Simulation summary

Formula; Symmetry; Case; Theory; Remark; Result
alpha-quartz SiO2; -; Pt(Si), total magnetic moment 1 μB for q = +1 and 2 μB for q = 0; r²SCAN + one-dimensional multiphonon theory with HSE06 coupling; "the spin is unsure; a lower electronic state was found; depends on where the coupling is taken; such values missed their lab check badly, and real capture can be far faster"; direct NMP hole capture cross section, 300 K, charge state 0 3.2e-15 cm²
m-HfO2; -; Ba(Hf), total magnetic moment 0 μB for q = 0 and 1 μB for q = -1; DD-r²SCAN + one-dimensional multiphonon theory with HSE06 coupling; "one charge is never the lowest (negative U); the host also self-traps holes; from an extrapolated curve; other routes probably dominate; such values missed their lab check badly, and real capture can be far faster"; direct NMP hole capture cross section, 300 K, charge state -1 3e-15 cm²
4H-SiC; P6_3mc, No. 186; Pd(Si), Si(h) site, total magnetization 3 μ_B (q = -1) and 2 μ_B (q = -2); DD-r²SCAN + one-dimensional multiphonon theory with HSE06 coupling; "from an extrapolated curve; such values missed their lab check badly, and real capture can be far faster"; σn(T = 300 K) for direct multiphonon capture of an electron at a defect of charge -1 1.7e-18 cm²
β-Si3N4; -; Vac(N), N site with 3 Si ligands, mean bond length 1.73 Å, net spin moment 0 μB when the charge is +3 and 1 μB when it is +2; HISS + one-dimensional multiphonon theory with HSE06 coupling; "one charge is never the lowest (negative U); the repulsion is overstated; such values missed their lab check badly, and real capture can be far faster"; direct NMP hole capture cross section, 300 K, charge state +2 1.8e-24 cm²
wurtzite GaN; P63mc; interstitial O, net spin 1 μB at charge -1 and 0 μB at charge -2, in a metastable form at charge -2; HSE06 + one-dimensional multiphonon theory; "one charge is never the lowest (negative U); from an extrapolated curve; other routes probably dominate; depends on where the coupling is taken; such values missed their lab check badly, and real capture can be far faster"; "direct NMP hole capture cross section, 300 K, charge state -2 8.7e-20 cm²; direct NMP hole capture cross section, 150 K, charge state -2 3.4e-20 cm²; direct NMP hole capture cross section, 450 K, charge state -2 3.7e-19 cm²; Cp (300 K, direct multiphonon capture, defect charge q = -2 before capture) 8.8e-13 cm³/s; Ea of the hole-capture cross-section σp(T) around 300 K (initial charge state q = -2) 0.07 eV"
InGaZnO4; P2/m, No. 10; Vac(Zn), ordered-cation model, N↑ − N↓ equivalent to 1 μB at q = -1 and 0 μB at q = -2; HSE06 + one-dimensional multiphonon theory; "one charge is never the lowest (negative U); the carrier changes its orbital on the way; such values missed their lab check badly, and real capture can be far faster"; "σn(T = 300 K) for direct multiphonon capture of an electron at a defect of charge -1 2.9e-18 cm²; σn(T = 150 K) for direct multiphonon capture of an electron at a defect of charge -1 3e-19 cm²; σn(T = 450 K) for direct multiphonon capture of an electron at a defect of charge -1 1e-17 cm²; electron capture coefficient Cn at 300 K by direct multiphonon capture, initial charge state -1 6.7e-11 cm³/s; apparent activation energy for thermally activated electron capture, from σn(T) near 300 K, capture at charge -1 0.09 eV"
β-Ga2O3; -; Ga-site Tc, on the Ga site with 6 O neighbours at a mean 2.00 Å, net spin 3 μB at charge +1 and 2 μB at charge 0; HSE06 + one-dimensional multiphonon theory; "other routes probably dominate; such values missed their lab check badly, and real capture can be far faster"; "σn(T = 300 K) for direct multiphonon capture of an electron at a defect of charge +1 1.1e-15 cm²; σn(T = 150 K) for direct multiphonon capture of an electron at a defect of charge +1 2.3e-15 cm²; σn(T = 450 K) for direct multiphonon capture of an electron at a defect of charge +1 6.6e-16 cm²; electron capture coefficient Cn at 300 K by direct multiphonon capture, initial charge state +1 2.4e-08 cm³/s; apparent activation energy for thermally activated electron capture, from σn(T) near 300 K, capture at charge +1 -0.03 eV"
diamond cubic Si; Fd-3m; Sc on Si's site, net spin 1 μB at charge 0 and 0 μB at charge -1; HISS + one-dimensional multiphonon theory with HSE06 coupling; "from an extrapolated curve; near or past the s-wave limit, so it only shows fast capture; such values missed their lab check badly, and real capture can be far faster"; direct NMP hole capture cross section, 300 K, charge state -1 2.2e-14 cm²